## reaction SiH<sub>4</sub>* → SiH<sub>3</sub>* + H* on Ru/Si-terminated CsCl-type RuSi(110) with 3.1 PF<sub>3</sub> per nm² preadsorbed, slab area 0.97 × 10⁻¹⁴ cm² per cell
rev-vdW-DF2 results
Si-H distance in the transition state (breaking bond): 3.23 Å
magnitude of the transition state's imaginary frequency (rigid slab): 449 cm-1
net Bader charge on the adsorbate in the transition state: -0.15 e
zero-point correction to the forward barrier: -0.07 eV

## Cu(100)-supported Fe6 cluster
r2SCAN+rVV10 results
remark: this method missed its lab check; reactions weren't searched for, so a lower one may exist
energy of a form that breaks surface bonds, relative to the lowest intact form: -0.20 eV

## baddeleyite (zirconium oxide), Hf atom occupying a Zr lattice site neighboring a C atom occupying an O lattice site, charge -1, spin 1/2, on the O site with 4 Zr at a mean 2.21 Å, about C1 symmetry, nucleus: Hf with 6 O at 2.08 to 2.25 Å and 1 C at 2.23 Å, part of the defect, 2.23 Å from the atom with the most spin
HSE06 hybrid DFT results
remark: this charge is never the stable one; the isotropic part lacks core polarization
principal ¹⁷⁷Hf hyperfine value (smallest in size): -18.4 MHz
principal ¹⁷⁷Hf hyperfine value (middle in size): -18.8 MHz
principal ¹⁷⁷Hf hyperfine value (largest in size): -20.5 MHz

## Re at the coincidence interface of W(001) with TiN(001), most stable site, one solute atom per 0.80 nm², matched at 8:9 surface cells, rotated by 45°, TiN strained by -0.2% and -0.2%
r2SCAN meta-GGA results
remark: an idealized interface, with no sites tried inside the TiN
shortest Re-N distance from the solute: 2.25 Å
shortest Re-W distance from the solute: 2.53 Å
shortest Re-Ti distance from the solute: 2.55 Å
Bader charge of the Re solute: -0.53 e
Voronoi volume of the Re solute: 15.9 Å³

## Si(110) surface with all other sites capped by H, band of the Ge-Si stretch of SiH3 bonded to Ge (one mode per cell) at the reacting site after the step Si2H6(g) → SiH3* + SiH3* (at two bonded surface atoms (bare Si and bare Ge)), computational cell 1.3 nm² in area
r2SCAN+rVV10 results
remark: not checked against measurements; the product may have lower forms; less sure, as it couples to atoms that were held
infrared intensity (per cell, field normal to the surface): 0.0 km/mol

## tellurobismuthite (dibismuth tritelluride), interstitial Ti
r2SCAN+rVV10 with HSE06 band edges results
remark: a lower state may be missing; spin-orbit coupling matters here, and is left out; less sure for a partly filled d or f shell; this method missed its lab check
transition level above valence band (+3/+2): 0.35 eV
transition level below conduction band (+3/+2): 0.49 eV

## silanol-terminated SiO<sub>2</sub> (α-cristobalite, (101) face) with 4.9 single ≡Si–OH sites per nm², C atom (in CH5O3Si; bonded to 3 H and Si) of the adsorbed product of the step O-SiH2Me* + O3 → O-SiHMe(OOOH)* (earlier: SiH3Me binds at O-H and loses H as H2), adsorbate coverage of 0.61 per nm²
PBEsol ΔSCF on r2SCAN+rVV10 geometries results
remark: its lab check passed, but had no case like this; the product may have lower forms
core-level C 1s binding energy (from the vacuum level of the adsorbate-free surface, calibrated to one measured line): 289.91 eV

## gas-phase oxidative addition Ir(MeCp) + SiHCl3 → IrH(SiCl3)(MeCp)
ωB97X-D3(BJ) results
remark: an atom bridges the metal and another atom in the product
Hirshfeld charge on the Ir in the product: 0.00 e